Relaxed structures from a DFT study of these cases:
- the etch step (*Si)SiBr3 + Br2(g) → *SiBr + SiBr4(g) (Br2 breaking the last Si-Si back bond; once the site has reacted with 2 HBr) on Si(100)-(2×1), with one H on each dimer atom
- the etch step Br2(g) → Br (on a further Si) + Br (on a further Si), with the surface's Si-Si parted, and Si-H formed (the first reaction of Br2 near the Si-Si back bond of (*Si)SiBr3; once the site has reacted with 2 HBr) on Si(100)-(2×1), with one H on each dimer atom

They can include metastable forms, forms that only their symmetry keeps from distorting, and reference structures, such as a clean host or a free molecule. Many lattices were held, and may come from another functional. Learned potentials proposed many of the starting structures, and made any amorphous part.

A slab (5 Br, 25 H and 56 Si atoms), relaxed in r2SCAN+rVV10 with the first 32 atoms held:
86
Lattice="10.8715 0 0 0 10.8715 0 0 0 27.5" pbc="T T F"
H 0.806 0.806 6.005
H 6.239 0.804 6
H 1.912 1.912 6.005
H 7.35 1.914 6
H 3.524 3.524 6.005
H 8.957 3.522 6
H 4.63 4.63 6.005
H 10.068 4.632 6
H 0.804 6.239 6
H 6.242 6.242 6.005
H 7.348 7.348 6.005
H 1.914 7.35 6
H 3.522 8.957 6
H 8.959 8.959 6.005
H 4.632 10.068 6
H 10.066 10.066 6.005
Si 0 0 6.928
Si 5.436 0 6.928
Si 2.718 2.718 6.928
Si 8.154 2.718 6.928
Si 0 5.436 6.928
Si 5.436 5.436 6.928
Si 2.718 8.154 6.928
Si 8.154 8.154 6.928
Si 4.077 1.359 8.287
Si 9.513 1.359 8.287
Si 1.359 4.077 8.287
Si 6.795 4.077 8.287
Si 4.077 6.795 8.287
Si 9.513 6.795 8.287
Si 1.359 9.513 8.287
Si 6.795 9.513 8.287
Si 8.127 0.022 9.633
Si 5.44 2.695 9.644
Si 8.192 5.409 9.635
Si 2.687 5.452 9.646
Si 0.026 8.108 9.634
Si 5.416 8.172 9.634
Si 2.726 0.02 9.656
Si 0.002 2.738 9.652
Si 4.057 4.074 10.935
Si 6.812 6.787 10.898
Si 9.517 9.498 10.879
Si 1.39 1.423 11.004
Si 4.068 9.526 11.035
Si 6.784 1.36 11.063
Si 9.544 4.079 11.07
Si 1.342 6.765 11.093
Si 5.461 5.409 12.194
Si 8.161 8.151 12.21
Si 0.006 10.841 12.188
Si 8.177 2.717 12.42
Si 2.755 2.802 12.41
Si 2.706 8.172 12.409
Si 5.419 10.861 12.447
Si 10.848 5.429 12.552
Si 9.524 1.199 13.628
Si 4.166 6.759 13.578
Si 6.77 4.134 13.67
Si 9.398 6.88 13.749
Si 6.837 9.413 13.672
Si 1.268 9.554 13.686
Si 4.035 1.387 13.776
Si 1.302 3.965 13.937
H 3.333 5.75 14.279
Si 2.202 0.43 14.932
Si 0.394 2.012 14.924
Si 7.576 5.962 14.921
Si 5.884 7.651 14.888
Si 10.34 8.674 14.934
Si 8.605 10.337 14.901
Si 5.339 2.886 15.025
H 4.442 3.908 15.619
H 6.084 2.218 16.129
Si 1.666 4.762 16.193
H 2.531 0.014 16.326
H 10.788 2.232 16.312
H 7.841 5.603 16.336
H 5.5 8.085 16.26
H 10.721 8.348 16.336
H 8.242 10.768 16.282
Br 10.467 5.142 16.916
Br 2.72 6.649 16.86
Br 2.481 3.191 17.552
Br 5.329 5.603 18.288
Br 7.296 4.863 19.255

A slab (5 Br, 25 H and 56 Si atoms), relaxed in r2SCAN+rVV10 with the first 32 atoms held:
86
Lattice="10.8715 0 0 0 10.8715 0 0 0 27.5" pbc="T T F"
H 0.806 0.806 6.005
H 6.239 0.804 6
H 1.912 1.912 6.005
H 7.35 1.914 6
H 3.524 3.524 6.005
H 8.957 3.522 6
H 4.63 4.63 6.005
H 10.068 4.632 6
H 0.804 6.239 6
H 6.242 6.242 6.005
H 7.348 7.348 6.005
H 1.914 7.35 6
H 3.522 8.957 6
H 8.959 8.959 6.005
H 4.632 10.068 6
H 10.066 10.066 6.005
Si 0 0 6.928
Si 5.436 0 6.928
Si 2.718 2.718 6.928
Si 8.154 2.718 6.928
Si 0 5.436 6.928
Si 5.436 5.436 6.928
Si 2.718 8.154 6.928
Si 8.154 8.154 6.928
Si 4.077 1.359 8.287
Si 9.513 1.359 8.287
Si 1.359 4.077 8.287
Si 6.795 4.077 8.287
Si 4.077 6.795 8.287
Si 9.513 6.795 8.287
Si 1.359 9.513 8.287
Si 6.795 9.513 8.287
Si 8.129 0.02 9.635
Si 5.442 2.694 9.643
Si 8.194 5.407 9.63
Si 2.684 5.455 9.646
Si 0.023 8.112 9.636
Si 5.415 8.172 9.633
Si 2.725 0.019 9.659
Si 0.004 2.737 9.651
Si 4.058 4.075 10.93
Si 6.819 6.79 10.889
Si 9.519 9.504 10.891
Si 1.389 1.424 11.008
Si 4.062 9.519 11.038
Si 6.786 1.359 11.063
Si 9.544 4.077 11.064
Si 1.336 6.767 11.094
Si 5.467 5.415 12.179
Si 8.158 8.149 12.212
Si 0.006 10.85 12.206
Si 8.188 2.71 12.417
Si 2.75 2.816 12.409
Si 2.699 8.166 12.419
Si 5.416 10.858 12.441
Si 10.84 5.427 12.546
Si 6.786 4.143 13.648
Si 4.17 6.745 13.572
Si 9.529 1.208 13.658
Si 6.83 9.411 13.67
Si 1.269 9.556 13.701
Si 4.021 1.38 13.763
Si 9.395 6.878 13.753
Si 1.297 3.981 13.937
H 3.377 5.693 14.257
Si 2.2 0.439 14.947
Si 7.567 5.964 14.921
Si 5.877 7.646 14.884
Si 10.333 8.675 14.935
Si 8.599 10.329 14.9
Si 0.403 2.034 14.95
Si 5.379 2.855 14.98
H 4.576 3.817 15.771
H 6.193 2.048 15.968
Si 1.636 4.9 16.146
H 2.549 0.037 16.34
H 10.825 2.258 16.348
H 7.779 5.598 16.344
H 5.498 8.05 16.267
H 10.685 8.364 16.346
H 8.231 10.716 16.289
Br 2.58 6.853 16.679
Br 10.415 5.18 16.83
Br 7.635 2.495 17.568
Br 2.516 3.422 17.569
Br 9.218 2.529 19.277

A slab (5 Br, 25 H and 56 Si atoms), relaxed in r2SCAN+rVV10 with the first 32 atoms held:
86
Lattice="10.8715 0 0 0 10.8715 0 0 0 27.5" pbc="T T F"
H 0.806 0.806 6.005
H 6.239 0.804 6
H 1.912 1.912 6.005
H 7.35 1.914 6
H 3.524 3.524 6.005
H 8.957 3.522 6
H 4.63 4.63 6.005
H 10.068 4.632 6
H 0.804 6.239 6
H 6.242 6.242 6.005
H 7.348 7.348 6.005
H 1.914 7.35 6
H 3.522 8.957 6
H 8.959 8.959 6.005
H 4.632 10.068 6
H 10.066 10.066 6.005
Si 0 0 6.928
Si 5.436 0 6.928
Si 2.718 2.718 6.928
Si 8.154 2.718 6.928
Si 0 5.436 6.928
Si 5.436 5.436 6.928
Si 2.718 8.154 6.928
Si 8.154 8.154 6.928
Si 4.077 1.359 8.287
Si 9.513 1.359 8.287
Si 1.359 4.077 8.287
Si 6.795 4.077 8.287
Si 4.077 6.795 8.287
Si 9.513 6.795 8.287
Si 1.359 9.513 8.287
Si 6.795 9.513 8.287
Si 8.129 0.02 9.635
Si 5.443 2.693 9.645
Si 10.869 2.738 9.65
Si 8.192 5.408 9.634
Si 2.687 5.452 9.645
Si 0.024 8.11 9.637
Si 5.417 8.173 9.633
Si 2.724 0.022 9.654
Si 4.061 4.075 10.931
Si 6.814 6.79 10.896
Si 9.517 9.499 10.89
Si 1.384 1.424 10.998
Si 4.07 9.531 11.03
Si 6.79 1.358 11.066
Si 9.539 4.075 11.072
Si 1.339 6.763 11.092
Si 5.469 5.409 12.189
Si 8.161 8.146 12.221
Si 0.011 10.842 12.198
Si 8.179 2.711 12.433
Si 2.746 2.805 12.393
Si 2.71 8.174 12.395
Si 5.421 10.864 12.446
Si 10.846 5.419 12.55
Si 4.162 6.758 13.561
Si 9.54 1.208 13.65
Si 6.768 4.129 13.674
Si 6.819 9.404 13.682
Si 1.282 9.547 13.686
Si 4.026 1.391 13.753
Si 9.395 6.862 13.756
Si 1.308 3.97 13.933
H 3.303 5.75 14.227
Si 2.218 0.425 14.926
Si 0.426 2.015 14.936
Si 7.569 5.952 14.932
Si 5.871 7.634 14.897
Si 10.362 8.649 14.928
Si 8.631 10.306 14.865
Si 5.229 2.973 14.991
H 4.277 4.053 15.352
H 5.807 2.425 16.24
Si 1.657 4.836 16.164
H 2.564 0.021 16.319
H 10.862 2.224 16.336
H 5.493 8.048 16.277
H 10.706 8.351 16.344
H 8.291 10.664 16.303
H 7.801 5.595 16.355
Br 2.598 6.786 16.716
Br 10.437 5.081 16.886
Br 2.573 3.338 17.545
Br 8.108 1.536 17.559
Br 7.609 3.363 18.931

A slab (5 Br, 25 H and 56 Si atoms), relaxed in r2SCAN+rVV10 with the first 32 atoms held:
86
Lattice="10.8715 0 0 0 10.8715 0 0 0 27.5" pbc="T T F"
H 0.806 0.806 6.005
H 6.239 0.804 6
H 1.912 1.912 6.005
H 7.35 1.914 6
H 3.524 3.524 6.005
H 8.957 3.522 6
H 4.63 4.63 6.005
H 10.068 4.632 6
H 0.804 6.239 6
H 6.242 6.242 6.005
H 7.348 7.348 6.005
H 1.914 7.35 6
H 3.522 8.957 6
H 8.959 8.959 6.005
H 4.632 10.068 6
H 10.066 10.066 6.005
Si 0 0 6.928
Si 5.436 0 6.928
Si 2.718 2.718 6.928
Si 8.154 2.718 6.928
Si 0 5.436 6.928
Si 5.436 5.436 6.928
Si 2.718 8.154 6.928
Si 8.154 8.154 6.928
Si 4.077 1.359 8.287
Si 9.513 1.359 8.287
Si 1.359 4.077 8.287
Si 6.795 4.077 8.287
Si 4.077 6.795 8.287
Si 9.513 6.795 8.287
Si 1.359 9.513 8.287
Si 6.795 9.513 8.287
Si 8.13 0.02 9.635
Si 5.443 2.693 9.644
Si 8.193 5.408 9.632
Si 2.686 5.453 9.645
Si 0.024 8.111 9.637
Si 5.416 8.173 9.633
Si 2.724 0.02 9.657
Si 0.001 2.737 9.651
Si 4.06 4.075 10.929
Si 6.816 6.791 10.894
Si 9.518 9.501 10.891
Si 1.387 1.424 11.005
Si 4.064 9.524 11.035
Si 6.789 1.358 11.063
Si 9.543 4.078 11.067
Si 1.337 6.764 11.093
Si 5.467 5.411 12.183
Si 8.161 8.148 12.219
Si 0.007 10.845 12.204
Si 8.181 2.715 12.422
Si 2.751 2.81 12.4
Si 2.703 8.168 12.41
Si 5.414 10.864 12.442
Si 10.844 5.424 12.549
Si 4.164 6.746 13.568
Si 9.534 1.215 13.651
Si 6.77 4.132 13.66
Si 6.814 9.404 13.673
Si 1.275 9.552 13.696
Si 4.029 1.394 13.759
Si 9.395 6.871 13.759
Si 1.305 3.975 13.932
H 3.342 5.713 14.245
Si 2.216 0.432 14.931
Si 0.423 2.022 14.935
Si 7.567 5.952 14.924
Si 5.872 7.635 14.892
Si 10.346 8.664 14.939
Si 8.61 10.319 14.865
Si 5.312 2.909 15.004
H 4.412 3.956 15.548
H 6.018 2.257 16.138
Si 1.638 4.853 16.161
H 2.557 0.031 16.327
H 10.861 2.243 16.333
H 7.788 5.59 16.348
H 5.496 8.047 16.273
H 8.223 10.692 16.284
H 10.684 8.364 16.355
Br 2.572 6.81 16.697
Br 10.417 5.101 16.874
Br 2.539 3.367 17.563
Br 8.313 1.411 17.781
Br 8.213 3.059 19.43

A slab (1 Br, 25 H and 55 Si atoms), relaxed in r2SCAN+rVV10 with the first 32 atoms held:
81
Lattice="10.8715 0 0 0 10.8715 0 0 0 27.5" pbc="T T F"
H 0.806 0.806 6.006
H 6.239 0.804 6
H 1.912 1.912 6.006
H 7.35 1.914 6
H 3.524 3.524 6.006
H 8.957 3.522 6
H 4.63 4.63 6.006
H 10.068 4.632 6
H 0.804 6.239 6
H 6.242 6.242 6.006
H 7.348 7.348 6.006
H 1.914 7.35 6
H 3.522 8.957 6
H 8.959 8.959 6.006
H 4.632 10.068 6
H 10.066 10.066 6.006
Si 0 0 6.928
Si 5.436 0 6.928
Si 2.718 2.718 6.928
Si 8.154 2.718 6.928
Si 0 5.436 6.928
Si 5.436 5.436 6.928
Si 2.718 8.154 6.928
Si 8.154 8.154 6.928
Si 4.077 1.359 8.287
Si 9.513 1.359 8.287
Si 1.359 4.077 8.287
Si 6.795 4.077 8.287
Si 4.077 6.795 8.287
Si 9.513 6.795 8.287
Si 1.359 9.513 8.287
Si 6.795 9.513 8.287
Si 8.129 0.023 9.638
Si 5.448 2.693 9.648
Si 10.87 2.732 9.647
Si 8.173 5.414 9.62
Si 2.697 5.453 9.643
Si 0.03 8.116 9.636
Si 5.414 8.171 9.638
Si 2.728 0.016 9.665
Si 4.078 4.086 10.934
Si 6.809 6.787 10.906
Si 9.524 9.508 10.89
Si 1.393 1.431 11.009
Si 9.496 4.06 11.03
Si 6.781 1.35 11.076
Si 1.358 6.774 11.083
Si 4.066 9.514 11.052
Si 5.474 5.409 12.223
Si 8.157 8.16 12.211
Si 0.017 10.85 12.208
Si 8.166 2.705 12.445
Si 2.761 2.836 12.398
Si 10.806 5.423 12.439
Si 2.726 8.152 12.451
Si 5.415 10.852 12.465
Si 4.234 6.772 13.636
Si 9.533 1.196 13.665
Si 6.761 4.126 13.714
Si 9.423 6.869 13.7
Si 6.859 9.42 13.703
Si 1.285 9.56 13.705
Si 4.024 1.405 13.767
Si 1.174 3.956 13.817
H 3.511 5.802 14.479
Si 2.197 0.463 14.94
Si 0.398 2.057 14.938
Si 7.661 5.933 14.937
Si 5.968 7.642 14.93
Si 10.363 8.639 14.924
Si 8.638 10.318 14.92
Si 5.387 2.795 15.077
Br 1.5 5.191 15.723
H 4.536 3.663 15.939
H 6.261 1.975 15.965
H 2.545 0.081 16.34
H 10.86 2.406 16.326
H 8.059 5.562 16.326
H 5.559 8.025 16.313
H 10.732 8.266 16.319
H 8.279 10.73 16.308

A slab (5 Br, 25 H and 56 Si atoms), relaxed in r2SCAN+rVV10 with the first 32 atoms held:
86
Lattice="10.8715 0 0 0 10.8715 0 0 0 27.5" pbc="T T F"
H 0.806 0.806 6.005
H 6.239 0.804 6
H 1.912 1.912 6.005
H 7.35 1.914 6
H 3.524 3.524 6.005
H 8.957 3.522 6
H 4.63 4.63 6.005
H 10.068 4.632 6
H 0.804 6.239 6
H 6.242 6.242 6.005
H 7.348 7.348 6.005
H 1.914 7.35 6
H 3.522 8.957 6
H 8.959 8.959 6.005
H 4.632 10.068 6
H 10.066 10.066 6.005
Si 0 0 6.928
Si 5.436 0 6.928
Si 2.718 2.718 6.928
Si 8.154 2.718 6.928
Si 0 5.436 6.928
Si 5.436 5.436 6.928
Si 2.718 8.154 6.928
Si 8.154 8.154 6.928
Si 4.077 1.359 8.287
Si 9.513 1.359 8.287
Si 1.359 4.077 8.287
Si 6.795 4.077 8.287
Si 4.077 6.795 8.287
Si 9.513 6.795 8.287
Si 1.359 9.513 8.287
Si 6.795 9.513 8.287
Si 8.13 0.019 9.635
Si 5.444 2.693 9.645
Si 10.87 2.737 9.65
Si 8.193 5.407 9.635
Si 2.688 5.451 9.645
Si 0.026 8.108 9.636
Si 5.418 8.171 9.632
Si 2.726 0.021 9.653
Si 4.062 4.074 10.931
Si 6.814 6.788 10.897
Si 9.518 9.497 10.888
Si 1.385 1.422 10.997
Si 4.072 9.531 11.029
Si 6.791 1.357 11.066
Si 9.54 4.074 11.072
Si 1.34 6.76 11.092
Si 5.469 5.407 12.191
Si 8.163 8.144 12.22
Si 0.011 10.84 12.196
Si 8.18 2.709 12.433
Si 2.748 2.802 12.393
Si 2.712 8.172 12.392
Si 5.423 10.861 12.447
Si 10.849 5.416 12.55
Si 9.541 1.206 13.648
Si 4.162 6.757 13.562
Si 6.769 4.127 13.676
Si 6.821 9.4 13.681
Si 1.283 9.545 13.682
Si 4.028 1.389 13.755
Si 9.397 6.86 13.756
Si 1.312 3.965 13.933
H 3.302 5.75 14.23
Si 2.219 0.421 14.924
Si 0.427 2.01 14.933
Si 7.57 5.95 14.933
Si 5.872 7.632 14.897
Si 10.366 8.646 14.926
Si 8.634 10.302 14.863
Si 5.234 2.968 14.995
H 4.285 4.048 15.366
H 5.818 2.412 16.238
Si 1.663 4.821 16.167
H 2.563 0.013 16.317
H 10.86 2.22 16.331
H 5.494 8.048 16.276
H 10.715 8.348 16.341
H 8.289 10.657 16.3
H 7.803 5.595 16.357
Br 2.616 6.76 16.736
Br 10.442 5.076 16.882
Br 2.566 3.31 17.544
Br 8.12 1.512 17.57
Br 7.66 3.332 18.967

A slab (5 Br, 25 H and 56 Si atoms), relaxed in r2SCAN+rVV10 with the first 32 atoms held:
86
Lattice="10.8715 0 0 0 10.8715 0 0 0 27.5" pbc="T T F"
H 0.806 0.806 6.005
H 6.239 0.804 6
H 1.912 1.912 6.005
H 7.35 1.914 6
H 3.524 3.524 6.005
H 8.957 3.522 6
H 4.63 4.63 6.005
H 10.068 4.632 6
H 0.804 6.239 6
H 6.242 6.242 6.005
H 7.348 7.348 6.005
H 1.914 7.35 6
H 3.522 8.957 6
H 8.959 8.959 6.005
H 4.632 10.068 6
H 10.066 10.066 6.005
Si 0 0 6.928
Si 5.436 0 6.928
Si 2.718 2.718 6.928
Si 8.154 2.718 6.928
Si 0 5.436 6.928
Si 5.436 5.436 6.928
Si 2.718 8.154 6.928
Si 8.154 8.154 6.928
Si 4.077 1.359 8.287
Si 9.513 1.359 8.287
Si 1.359 4.077 8.287
Si 6.795 4.077 8.287
Si 4.077 6.795 8.287
Si 9.513 6.795 8.287
Si 1.359 9.513 8.287
Si 6.795 9.513 8.287
Si 2.721 0.03 9.648
Si 8.129 0.022 9.64
Si 5.443 2.701 9.646
Si 2.704 5.44 9.647
Si 8.195 5.403 9.634
Si 0.015 8.112 9.629
Si 5.424 8.164 9.631
Si 10.863 2.738 9.651
Si 6.795 6.751 10.9
Si 9.529 9.509 10.898
Si 1.371 1.42 10.995
Si 4.079 4.078 10.958
Si 4.085 9.546 11.006
Si 6.805 1.385 11.064
Si 9.516 4.058 11.082
Si 1.339 6.765 11.062
Si 10.845 0.014 12.221
Si 8.136 8.132 12.192
Si 5.502 5.379 12.259
Si 2.693 8.204 12.336
Si 2.75 2.783 12.385
Si 5.454 10.868 12.421
Si 8.18 2.704 12.492
Si 0.03 5.353 12.531
Si 4.119 6.791 13.493
Si 9.598 6.987 13.615
Si 1.303 9.584 13.635
Si 4.036 1.355 13.728
Si 6.879 9.435 13.657
Si 9.528 1.233 13.759
Si 6.743 4.033 13.848
Si 1.355 3.946 13.967
H 3.233 5.837 14.196
H 8.659 6.287 14.767
Si 5.721 7.801 14.85
Si 2.256 0.41 14.916
Si 10.425 8.711 14.93
Si 8.644 10.302 14.944
Si 0.471 1.998 14.981
Si 5.037 2.998 15.039
H 3.974 4.045 15.085
Si 7.105 5.921 15.187
Br 8.158 2.668 15.967
Si 1.731 4.851 16.189
H 5.319 8.298 16.191
H 10.821 8.274 16.293
H 2.631 10.824 16.284
H 0.123 2.214 16.4
H 5.338 2.604 16.427
H 8.259 10.545 16.356
Br 2.789 6.737 16.763
Br 10.527 5.228 16.872
Br 7.191 5.788 17.395
Br 2.557 3.338 17.608

A slab (5 Br, 25 H and 56 Si atoms), relaxed in r2SCAN+rVV10 with the first 32 atoms held:
86
Lattice="10.8715 0 0 0 10.8715 0 0 0 27.5" pbc="T T F"
H 0.806 0.806 6.005
H 6.239 0.804 6
H 1.912 1.912 6.005
H 7.35 1.914 6
H 3.524 3.524 6.005
H 8.957 3.522 6
H 4.63 4.63 6.005
H 10.068 4.632 6
H 0.804 6.239 6
H 6.242 6.242 6.005
H 7.348 7.348 6.005
H 1.914 7.35 6
H 3.522 8.957 6
H 8.959 8.959 6.005
H 4.632 10.068 6
H 10.066 10.066 6.005
Si 0 0 6.928
Si 5.436 0 6.928
Si 2.718 2.718 6.928
Si 8.154 2.718 6.928
Si 0 5.436 6.928
Si 5.436 5.436 6.928
Si 2.718 8.154 6.928
Si 8.154 8.154 6.928
Si 4.077 1.359 8.287
Si 9.513 1.359 8.287
Si 1.359 4.077 8.287
Si 6.795 4.077 8.287
Si 4.077 6.795 8.287
Si 9.513 6.795 8.287
Si 1.359 9.513 8.287
Si 6.795 9.513 8.287
Si 8.128 0.022 9.635
Si 5.443 2.694 9.643
Si 8.191 5.41 9.629
Si 2.684 5.455 9.645
Si 0.022 8.115 9.636
Si 5.416 8.168 9.634
Si 2.726 0.017 9.661
Si 0.007 2.735 9.651
Si 4.06 4.078 10.927
Si 6.817 6.788 10.897
Si 9.518 9.507 10.891
Si 1.396 1.427 11.014
Si 4.06 9.51 11.039
Si 6.786 1.359 11.064
Si 9.54 4.077 11.054
Si 1.335 6.769 11.09
Si 5.466 5.408 12.187
Si 8.152 8.159 12.215
Si 0.007 10.852 12.207
Si 8.183 2.724 12.416
Si 2.764 2.82 12.414
Si 2.696 8.157 12.428
Si 5.406 10.859 12.434
Si 10.827 5.435 12.531
Si 4.175 6.739 13.583
Si 9.527 1.217 13.652
Si 6.767 4.134 13.666
Si 6.826 9.426 13.675
Si 1.266 9.555 13.704
Si 4.039 1.394 13.77
Si 9.389 6.885 13.75
Si 1.282 3.987 13.908
H 3.417 5.673 14.294
Si 2.215 0.439 14.933
Si 0.42 2.031 14.929
Si 7.564 5.964 14.918
Si 5.88 7.655 14.886
Si 10.321 8.685 14.937
Si 8.596 10.347 14.904
Si 5.591 2.635 15.021
H 6.594 1.656 15.528
Si 1.63 4.915 16.105
H 5.021 3.35 16.185
H 2.549 0.05 16.334
H 10.87 2.265 16.331
H 7.785 5.617 16.344
H 5.496 8.053 16.27
H 10.658 8.368 16.35
H 8.24 10.749 16.294
Br 2.491 6.911 16.631
Br 10.411 5.153 16.91
Br 2.599 3.471 17.489
Br 8.424 2.918 17.902
Br 6.807 1.509 18.767

A slab (5 Br, 25 H and 56 Si atoms), relaxed in r2SCAN+rVV10 with the first 32 atoms held:
86
Lattice="10.8715 0 0 0 10.8715 0 0 0 27.5" pbc="T T F"
H 0.806 0.806 6.005
H 6.239 0.804 6
H 1.912 1.912 6.005
H 7.35 1.914 6
H 3.524 3.524 6.005
H 8.957 3.522 6
H 4.63 4.63 6.005
H 10.068 4.632 6
H 0.804 6.239 6
H 6.242 6.242 6.005
H 7.348 7.348 6.005
H 1.914 7.35 6
H 3.522 8.957 6
H 8.959 8.959 6.005
H 4.632 10.068 6
H 10.066 10.066 6.005
Si 0 0 6.928
Si 5.436 0 6.928
Si 2.718 2.718 6.928
Si 8.154 2.718 6.928
Si 0 5.436 6.928
Si 5.436 5.436 6.928
Si 2.718 8.154 6.928
Si 8.154 8.154 6.928
Si 4.077 1.359 8.287
Si 9.513 1.359 8.287
Si 1.359 4.077 8.287
Si 6.795 4.077 8.287
Si 4.077 6.795 8.287
Si 9.513 6.795 8.287
Si 1.359 9.513 8.287
Si 6.795 9.513 8.287
Si 8.129 0.02 9.635
Si 5.442 2.693 9.644
Si 8.192 5.409 9.63
Si 2.685 5.454 9.646
Si 0.023 8.112 9.636
Si 5.414 8.173 9.633
Si 2.726 0.019 9.659
Si 0.005 2.736 9.651
Si 4.057 4.075 10.929
Si 6.817 6.792 10.891
Si 9.518 9.502 10.891
Si 1.392 1.426 11.009
Si 4.061 9.519 11.04
Si 6.785 1.356 11.063
Si 9.542 4.079 11.06
Si 1.337 6.767 11.093
Si 5.468 5.409 12.178
Si 8.155 8.153 12.216
Si 0.01 10.847 12.201
Si 8.186 2.714 12.413
Si 2.757 2.811 12.413
Si 2.698 8.165 12.422
Si 5.411 10.859 12.444
Si 10.835 5.432 12.543
Si 9.53 1.209 13.644
Si 6.775 4.131 13.649
Si 4.172 6.742 13.57
Si 6.827 9.416 13.676
Si 1.266 9.556 13.705
Si 4.033 1.389 13.774
Si 9.393 6.882 13.755
Si 1.288 3.978 13.926
H 3.384 5.687 14.262
Si 2.208 0.437 14.946
Si 0.407 2.026 14.94
Si 7.567 5.953 14.914
Si 5.88 7.641 14.885
Si 10.323 8.684 14.94
Si 8.593 10.346 14.901
Si 5.405 2.832 15.015
H 4.573 3.818 15.744
H 6.226 2.087 16.013
Si 1.612 4.883 16.141
H 2.539 0.037 16.344
H 10.83 2.26 16.336
H 7.781 5.586 16.338
H 5.496 8.039 16.269
H 8.229 10.769 16.284
H 10.668 8.367 16.35
Br 2.554 6.884 16.61
Br 10.414 5.17 16.892
Br 2.532 3.454 17.58
Br 1.252 8.23 19.056
Br 0.356 9.43 20.823

A slab (5 Br, 25 H and 56 Si atoms), relaxed in r2SCAN+rVV10 with the first 32 atoms held:
86
Lattice="10.8715 0 0 0 10.8715 0 0 0 27.5" pbc="T T F"
H 0.806 0.806 6.005
H 6.239 0.804 6
H 1.912 1.912 6.005
H 7.35 1.914 6
H 3.524 3.524 6.005
H 8.957 3.522 6
H 4.63 4.63 6.005
H 10.068 4.632 6
H 0.804 6.239 6
H 6.242 6.242 6.005
H 7.348 7.348 6.005
H 1.914 7.35 6
H 3.522 8.957 6
H 8.959 8.959 6.005
H 4.632 10.068 6
H 10.066 10.066 6.005
Si 0 0 6.928
Si 5.436 0 6.928
Si 2.718 2.718 6.928
Si 8.154 2.718 6.928
Si 0 5.436 6.928
Si 5.436 5.436 6.928
Si 2.718 8.154 6.928
Si 8.154 8.154 6.928
Si 4.077 1.359 8.287
Si 9.513 1.359 8.287
Si 1.359 4.077 8.287
Si 6.795 4.077 8.287
Si 4.077 6.795 8.287
Si 9.513 6.795 8.287
Si 1.359 9.513 8.287
Si 6.795 9.513 8.287
Si 8.129 0.02 9.635
Si 5.443 2.694 9.643
Si 8.193 5.408 9.632
Si 2.686 5.454 9.645
Si 0.024 8.111 9.636
Si 5.416 8.173 9.633
Si 2.724 0.02 9.657
Si 0.001 2.737 9.651
Si 4.06 4.076 10.929
Si 6.816 6.791 10.893
Si 9.518 9.501 10.89
Si 1.387 1.425 11.006
Si 4.063 9.524 11.035
Si 6.788 1.358 11.064
Si 9.542 4.077 11.067
Si 1.337 6.764 11.093
Si 5.468 5.411 12.183
Si 8.161 8.148 12.217
Si 0.007 10.845 12.204
Si 8.181 2.715 12.423
Si 2.752 2.81 12.401
Si 2.702 8.167 12.41
Si 5.414 10.864 12.442
Si 10.843 5.424 12.548
Si 4.164 6.746 13.569
Si 9.533 1.215 13.652
Si 6.77 4.133 13.661
Si 6.814 9.404 13.67
Si 1.274 9.552 13.696
Si 4.03 1.394 13.76
Si 9.395 6.87 13.758
Si 1.305 3.975 13.932
H 3.347 5.709 14.247
Si 2.216 0.432 14.932
Si 0.422 2.022 14.934
Si 7.566 5.954 14.924
Si 5.872 7.637 14.891
Si 10.346 8.664 14.938
Si 8.61 10.317 14.864
Si 5.317 2.905 15.006
H 4.424 3.949 15.564
H 6.033 2.246 16.13
Si 1.639 4.851 16.161
H 2.557 0.031 16.327
H 10.861 2.244 16.332
H 7.786 5.592 16.349
H 5.495 8.053 16.271
H 8.216 10.686 16.285
H 10.685 8.363 16.355
Br 2.574 6.808 16.698
Br 10.417 5.102 16.873
Br 2.54 3.366 17.564
Br 8.315 1.374 17.769
Br 8.231 3.002 19.443
